A nitrogen substitutional on oxygen adjacent to a vacancy on the oxygen sublattice in monoclinic HfO$_2$ (P2$_1$/c, monoclinic) was studied in DFT (r2SCAN) (remark: N_O–v_O(+6) may not be converged), where its complex binding energy for N$_{\mathrm{O}}$ (q = +4) + V$_{\mathrm{O}}$ (q = +2) -> (N$_{\mathrm{O}}$–V$_{\mathrm{O}}$) (q = +6) (energy released on pairing) equals -0.85 eV.